Computed values

Within r²SCAN+rVV10, Rb2S2SeZr [Cmcm] is found to have a gap slope with pressure of -54.6 meV/GPa, a calculated gap slope with log volume of 1.36 eV, a calculated least direct gap slope with log volume of 1.36 eV and a hydrostatic bulk modulus of 25.0 GPa.

Ca3Ce2PuP6 [C2/m] was studied in DFT-HSE06, where its calculated least direct gap equals 0.81 eV.